DFT results

Ga₄PAs₂Sb in #82, -3% strain along [110], no Poisson relaxation; LC-ωPBE; calculated bandgap energy: 5.42 eV
LaCoAl₅ in #123, at 1.5 gigapascals; r²SCAN; lowest optical phonon frequency at Γ (imaginary shown as negative): 140.6 cm⁻¹
SrPdF₆ in #148; PBEsol; lowest optical phonon frequency at Γ (imaginary shown as negative): 90.22 cm⁻¹; orientationally averaged electronic relative permittivity εr,∞: 2.582; static refractive index n(0) averaged over directions: 1.607; optical birefringence (extraordinary minus ordinary): 0.031
Li₄CaSb₂ in #166; MS-PBEl; effective mass of electrons: 0.37 m_e
CsPbBr₃ in #140; HSE06; calculated bandgap energy: 2.55 eV
CaSiAs2 in I-42d; PBEsol; calculated bandgap energy: 0.68 eV
Sc3Co2Pd in P4/mmm; HSE12; electronic density of states near the Fermi level (within about 0.4 eV): 0.334 states/eV per atom; spin polarization ratio near the Fermi energy: 35.82 %; maximum site-projected spin moment: 1.629 Bohr magnetons
SrZrO₂Te in #99; SevenNet-l3i5 (machine-learned potential); ΔHf: -2.53 eV/atom
Rh₂CuSn in #225, at the lattice parameters of Rh₂CuGe; PBEsol; electronic density of states near the Fermi level (within about 0.2 eV): 0.341 states/eV per atom; Fermi velocity averaged over the Fermi surface: 5.692 10⁵ m/s
Li₂MgI₄ in #12; evGW0@r2SCAN; calculated bandgap energy: 5.54 eV
K₂RbSc₃Se₆ in #8; r²SCAN; lowest optical phonon frequency at Γ (imaginary shown as negative): 78.89 cm⁻¹; orientationally averaged electronic relative permittivity εr,∞: 5.725; static refractive index n(0) averaged over directions: 2.393
Y₃PdZn₂ in #123; HSE06; electronic density of states near the Fermi level (within about 0.2 eV): 0.522 states/eV per atom; Hill-averaged shear modulus GH: 35.50 GPa; Hill Young's modulus EH: 90.85 GPa; second-order elastic constant C11: 113.5 GPa; second-order elastic constant C12: 51.10 GPa; second-order elastic constant C13: 47.12 GPa
Mg4YSc3Ir2 in Amm2, -0.75% biaxial strain in the (010) plane; PET-OMAD-S (machine-learned potential); mean atomic volume: 20.9 Å³ per atom
SrLaF₅ in #15; PBEsol; orientationally averaged electronic relative permittivity εr,∞: 2.594; static refractive index n(0) averaged over directions: 1.611
In₂GaAlO₆ in #187; PBEsol; static relative permittivity: 11.4
CaRh₂O₆ in #162; TASK; net magnetization: 0.44 μ_B/atom
LaOsGe3 in I4mm; HSE06; electronic density of states near the Fermi level (within about 0.2 eV): 0.296 states/eV per atom
Hf3ZrO8 in C2/m; r²SCAN (remark: without LO-TO splitting); highest-frequency Γ mode without LO–TO splitting: 795 cm⁻¹
stannite Cu₂HgSnSe₄ in #121, [001]–[110] shear strain: +1.5%; HSE06; calculated bandgap energy: 0.30 eV [measured: unstrained Cu2HgSnSe4 (tetragonal, I-42m): band gap = 0.17 eV]
In₅PAsSb₃ in #160; PBEsol; Debye temperature from elastic wave velocities: 210.8 K
AlB4N3P2 in R3m, -3% biaxial strain in the (0001) plane; TASK (remark: doubtful: so small a gap may close between the k-points); calculated bandgap energy: 0.03 eV
Na₄AgI₅ in #71; PET-OMat-S (machine-learned potential); lowest optical phonon frequency at Γ (imaginary shown as negative): -32.28 cm⁻¹
Mg₅InZn in #123; r2SCAN+D3(BJ) (remark: doubtful: the k-mesh, or the interpolation on it, may be too coarse); electronic density of states near the Fermi level (within about 0.2 eV): 0.368 states/eV per atom
Nb₈Ag in #139, -1% (001) biaxial strain; r²SCAN; mean atomic volume: 17.8 Å³ per atom
LiLaYC₃O₉F in #156; SevenNet-l3i5 (machine-learned potential); Debye temperature from elastic wave velocities: 441.1 K
ordered In₀.₆Al₀.₄P in #119, +2% (001) biaxial strain; r2SCAN+D4; total energy per atom referenced to zero strain: 6.138 meV atom⁻¹; direction-averaged in-plane stress σip (positive for tension): 2.069 GPa
Ra₂MgF₆ in #139; rSCAN; calculated min. direct gap: 7.302 eV
Na₂CdSnS₃Se in #8; HSE06; average distance from Na to its 4 nearest neighbors: 2.766 Å
TeSO₆ in #148; PBEsol; directionally averaged hole effective mass (harmonic mean): 2.341 m_e; Hill-averaged shear modulus GH: 139.3 GPa; Hill Young's modulus EH: 311.8 GPa; second-order elastic constant C11: 280.3 GPa; second-order elastic constant C12: -9.85 GPa
LuCoIrGe₂ in #119, +0.75% (001) biaxial strain; r²SCAN; mean atomic volume: 16.3 Å³ per atom
LiCuGa2Se2S2 in C2; HSE06; highest Γ-point phonon frequency of the simulation cell: 383.9 cm⁻¹; mixing enthalpy with respect to I4̄ LiCuGa₂Se₄ and I4̄ LiCuGa₂S₄: 6.162 meV atom⁻¹
KRbMg₂Ag₂Te₄ in #21; TASK; effective mass of electrons: 0.26 m_e